Simulation summary

| Formula | Symmetry | System | Functional | Remark | Result |
|---|---|---|---|---|---|
| CuSc5Se2S6 | #160 | - | r2SCAN | doubtful: the result may have an error that comes from the set-up or the analysis | mean electron effective mass 0.63 electron masses |
| (010)-oriented Bi2Ba2O2Te3 surface | #12 | 8.7 Å thick film | HSE06 | doubtful: it includes the strain energy of another functional's geometry | surface energy 0.40 J/m² |
| RbCl2 | #139 | point defect S_Cl (6-fold site), 1/20 substitution | PBEsol | - | substitution energy 2.49 eV |
| Cd3Hg2Te5 | Cm | Sb substituting for Te (site 2 of 5), 1 in 15 | AM05 | doubtful: it includes the strain energy of another functional's geometry | substitution energy 1.27 eV |